DFT results

[PBEsol] mu-Nb6Co7 (R-3m): net magnetization = 0.08 μ_B/atom
[revTPSS] In2AlN2As (Cm) (remark: doubtful: it includes the strain energy of another functional's geometry): E_form = -0.21 eV atom⁻¹
[PBEsol] Pd3Ni2GeSi4 (Amm2): average DOS within approximately ±0.2 eV of the Fermi level = 0.444 states/eV per atom
[SevenNet-0 (machine-learned potential)] Ca2MgNi4Sn3 (P-4m2): E_form = -0.41 eV atom⁻¹
[rev-vdW-DF2] skippenite (Bi2Se2Te) (R-3m), +3% biaxial strain in the (11-20) plane (remark: doubtful): m_h* (harmonic average over directions) = 0.307 m_e
[SevenNet-0 (machine-learned potential)] TiCuPtAl (F-43m) (remark: doubtful: it relaxed to a cell whose proportions differ from the given one's by over 8%): softest optical mode frequency at q = 0 (negative if unstable) = 68.77 1/cm
[PBEsol] CsRbCaH4 (Cmcm): Θ_D (elastic) = 244.2 K
[MN12-L] CsCdCoH6 (P312), at 12 GPa: m_h* (harmonic average over directions) = 1.557 m_e
[r2SCAN] Cu2MgSnSTe3 (Cm), on the lattice of Cu2CdSnSTe3: average nearest-neighbor distance = 2.470 Å, ⟨d_NN⟩ (Mg site, 4-fold coordination) = 2.732 Å
[r2SCAN] sodium antimony disulfide (NaSbS2) (C2/m): minimum Na–neighbor distance d_min = 2.791 Å
[MS1] B20 RuGe (P213): cell volume per atom = 14.1 Å³/atom
[PET-MAD-S 1.6 (machine-learned potential)] Sn3GeSe4 (R3m): C44 = 15.06 GPa, Poisson's ratio (Voigt–Reuss–Hill average) = 0.214, polycrystalline longitudinal sound velocity = 2.198 km s⁻¹, transverse acoustic velocity v_T in polycrystalline form = 1.325 km s⁻¹, Θ_D (elastic) = 143.1 K
[HSE06+D3] InGa7Te3Se5 (P3m1), +3% biaxial strain in the (0001) plane, other dimensions held: computed bandgap = 0.75 eV
[HSE06+D3(BJ)] VSeS (Pm): net magnetization = 0.35 μ_B/atom
[PBEsol] Y5FeAg4 (P4/mmm): E_form = -0.23 eV atom⁻¹
[HSE06] Ti2Nb2MoNi (P4mm), -1.5% biaxial strain in the (110) plane: computed bandgap = 0.00 eV
[PBEsol] K2SnAs2 (Ibam): transverse acoustic velocity v_T in polycrystalline form = 1.428 km s⁻¹, Θ_D (elastic) = 148.4 K
[PET-OMat-S (machine-learned potential)] HgZn3SSe3 (Cm): shear modulus (VRH average) = 24.15 GPa, VRH Young's modulus = 63.06 GPa, Poisson's ratio (Voigt–Reuss–Hill average) = 0.305, polycrystalline longitudinal sound velocity = 3.896 km s⁻¹, transverse acoustic velocity v_T in polycrystalline form = 2.062 km s⁻¹, Θ_D (elastic) = 236.8 K
[SevenNet-l3i5 (machine-learned potential)] La2ScInO6 (C2/m): E_form = -3.00 eV atom⁻¹
[SevenNet-l3i5 (machine-learned potential)] Al2Si2S5O (Cm): cell volume per atom = 17.9 Å³/atom
[HLE16] CdHgZn4S6 (P3m1): m_h* (harmonic average over directions) = 0.825 m_e
[PET-OMat-S (machine-learned potential)] IrAlF6 (R-3): cell volume per atom = 12.1 Å³/atom
[HSE06] KIBr2 (P6_3/mmc): computed bandgap = 2.88 eV
[r2SCAN+rVV10] α-krypton difluoride, at 4 GPa (remark: doubtful): m_h* (harmonic average over directions) = 1.911 m_e
[HSEsol] Sr3Au2Sn3Pb (P1), Cm order with 67% unlike pairs (remark: doubtful: it includes the strain energy of another functional's geometry): energy relative to the Cm ordering with 33% unlike pairs = -9.832 meV/atom
[PET-OMat-S (machine-learned potential)] Hf8Co4As3P (Cm): cell volume per atom = 17.0 Å³/atom
[PBEsol] LaMnSbO6 (P312): shear modulus (VRH average) = 57.35 GPa, VRH Young's modulus = 152.5 GPa, C11 = 262.4 GPa, C12 = 131.3 GPa, C13 = 101.8 GPa, C33 = 181.9 GPa
[DD-r2SCANH] CB4Cl6O (R3m), at 0.5 GPa: computed bandgap = 7.36 eV
[MACE-MPA-0+D3(BJ) (machine-learned potential)] BiSb3P4Te4 (P1): cell volume per atom = 28.2 Å³/atom
[MACE-MPA-0 (machine-learned potential)] CoPt (Pnma) (remark: without LO-TO splitting): ω_max(Γ) = 201 1/cm
[PBEsol] AgCdSbS4 (P1): cell volume per atom = 24.7 Å³/atom
[r2SCAN] La3Ag3Si2Ge (P-62m): cell volume per atom = 23.2 Å³/atom